Simulation summary

LuHO [P42/mmc]; r²SCAN+rVV10; volume: 11 Å³/atom
orthorhombic CrMoI6 [Fdd2, #43]; PBE; net magnetic moment: 0.8 μB/atom
Mg2MnO3 [Cmc21]; r²SCAN+U; volume: 12 Å³/atom
trigonal KNi2S3 [P-3m1, #164]; r²SCAN+rVV10; density: 3.50 g/cm³; energy above competing phases: 26 meV/atom; cohesive energy: 4.07 eV/atom
orthorhombic Al2SnO4 [Ama2, #40]; HSE06; calculated least direct gap: 4.68 eV
rhombohedral Mg2V3O5 [R3m, #160]; r²SCAN+U; formation energy: -2.5 eV/atom
TiV2O7 [P21/m]; r²SCAN+rVV10; bulk modulus: 41 GPa
hexagonal TiO [P-62m, #189]; PBE; formation energy: -2.6 eV/atom; vs experiment: TiO (phase not stated): formation enthalpy -518.4 kJ/mol (298 K)
tetragonal CuHfNS [P4/nmm, #129]; HSE06; calculated band gap: 1.9 eV
Y2NiWO7 [Imma]; r2SCAN; volume: 12 Å³/atom
orthorhombic CoO2 [Pbcn, #60]; r²SCAN+rVV10; largest atomic moment: 0.45 μB; magnetisation: 0.47 T; size of the spin polarisation at Fermi level: 100 %; lead of parallel spins over the best other order: 45 meV per magnetic atom
rhombohedral Li8Ga3 [R-3m, #166]; PBE; density: 2.52 g/cm³; energy above competing phases: 10 meV/atom; cohesive energy: 2.13 eV/atom; states at Fermi level: 0.39 per eV per atom
hexagonal Zr5ZnSn3 [P6_3/mcm, #193]; r2SCAN; formation energy: -0.6 eV/atom
tetragonal ThIr2Be2 [I4/mmm, #139], spin polarisation off; r2SCAN; shear modulus: 62.9 GPa; Young's modulus: 165 GPa
rhombohedral KBrF2 [R-3m, #166]; PBE; calculated band gap: 2.6 eV
LuOCl [R-3m]; GW (G0W0@r²SCAN); calculated band gap: 7.0 eV
rhombohedral Ca8PdSnO12 [R-3, #148]; r2SCAN; density: 4.28 g/cm³; energy above competing phases: 51 meV/atom; cohesive energy: 5.32 eV/atom
tetragonal Sc3Co2Cd [P4/mmm, #123]; r2SCAN; density: 5.71 g/cm³; energy above competing phases: -3 meV/atom; cohesive energy: 4.11 eV/atom; states at Fermi level: 0.45 per eV per atom
tetragonal CrRu2O6 [P4_2/mnm, #136]; PBEsol; volume: 10 Å³/atom
cubic KTlGe2I6 [Fm-3m, #225]; r2SCAN; calculated band gap: 0.4 eV
hexagonal LaAgO2 [P6_3/mmc, #194]; r²SCANh; calculated band gap: 4.1 eV
cubic Cs3TeI [Pm-3m, #221]; HSE06; calculated band gap: 2.0 eV
2H-NbSe2; vdW-DF-cx; barrier to sliding: 4.35 meV/Å²; barrier to sliding, at the harder gap if there are two: 4.35 meV/Å²
triclinic Cu2ZnTcO6 [P1, #1]; r2SCAN; density: 6.03 g/cm³; energy above competing phases: 115 meV/atom; cohesive energy: 4.39 eV/atom